Q: What does r²SCAN give for Ag2HgSnS2Se2 [Cm]?
A: The ΔE relative to the Fmm2 configuration is -0.870 meV/atom.

Task: estimate the r2SCAN+D3(BJ) result for Zr<sub>4</sub>N<sub>4</sub>AtI<sub>3</sub> [Pmm2].
Answer: ΔE relative to the Fmm2 configuration 0.165 meV/atom

Q: What does r²SCAN give for In<sub>3</sub>AlP<sub>2</sub>Sb<sub>2</sub> [Amm2]?
A: The ΔE relative to the Fmm2 configuration is 3.186 meV/atom.

Task: estimate the HSE result for Cu<sub>2</sub>HgSiSe<sub>2</sub>Te<sub>2</sub> [Ama2] (remark: doubtful: it includes the strain energy of another functional's geometry).
Answer: ΔE relative to the Fmm2 configuration 33.52 meV/atom

Q: What does optB88-vdW give for Cu<sub>2</sub>CdSnS<sub>2</sub>Se<sub>2</sub> [C2] (remark: doubtful: it includes the strain energy of another functional's geometry)?
A: The ΔE relative to the Fmm2 configuration is 2.494 meV/atom.

Q: What does optPBE-vdW give for TiZnCu2S2Se2 [No. 5] (remark: doubtful: it includes the strain energy of another functional's geometry)?
A: The ΔE relative to the Fmm2 configuration is -0.867 meV/atom.

Q: What does HSEsol give for Cd<sub>2</sub>Zn<sub>2</sub>SeTe<sub>3</sub> [Fmm2] (C2 atomic arrangement) (remark: doubtful: it includes the strain energy of another functional's geometry)?
A: The ΔE relative to the Fmm2 configuration is 0.081 meV/atom.

Q: What does GGA-PBEsol give for Cu2HgGeSe2Te2 [C2]?
A: The ΔE relative to the Fmm2 configuration is 0.151 meV/atom.